PdGa3, (100) film, about 8 Å thick, with Cd for the outermost Ga by SCAN+rVV10 => work function 4.4 eV
tetragonal MgTi2Pt2 in P4/mbm, (100) slab, 3.8 Å thick layer by DFT (r2SCAN) => work function 4.0 eV
tetragonal InSn2Se4 in I-42d, (110) slab, 7.0 Å thick layer by DFT (r2SCAN) => work function 5.2 eV
tetragonal CCOC in I4/mmm, (100) slab, 9.6 Å thick layer by DFT (r2SCAN) (remark: doubtful) => work function 4.5 eV
PtAg3, (010) film, about 8 Å thick ({110} on the underlying cubic axes), with Au for the outermost Ag by HISS => work function 5.1 eV
tetragonal Rh3CuGa4 in I4/mmm, (100) slab, 8.0 Å thick layer by DFT-PBEsol => work function 4.7 eV
tetragonal HfNb2Mo in P4/mmm, (110) slab, 6.8 Å thick layer by DFT (r2SCAN) => work function 4.5 eV
HfTa2NbC4 in R3m, (11-20) surface, 7.9 Å film by HISS => work function 3.7 eV
TaNbN2 in P-62m, (10-10) surface, 5.9 Å film by DFT (r2SCAN) => work function 4.3 eV
IrCoGe2 in Fm-3m, (110) surface, 6.3 Å film by hybrid DFT (HSE06) => work function 4.7 eV
Ge2Te3, Al-on-Ge substitution (4-fold site) in a sheet, x_Al = 6.25% by hybrid DFT (HSE06) => work function 5.2 eV
tetragonal Ti3Pt5 in P4/mmm, (110) slab, 11.7 Å thick layer by optPBE-vdW => work function 4.8 eV
tetragonal U2Ni2In in P4/mbm, (100) slab, 11.2 Å thick layer by DFT-PBEsol (remark: doubtful) => work function 3.3 eV
hexagonal Ca3RhGa3Ge2 in P-62m, (10-10) slab, 11.9 Å thick layer by BEEF-vdW => work function 3.2 eV
tetragonal TiMo2 in I4/mmm, (110) slab, 8.8 Å thick layer by r2SCAN+SOC => work function 4.5 eV
tetragonal NbPdGa in I4mm, (110) slab, 6.1 Å thick layer by DFT (r2SCAN) => work function 4.3 eV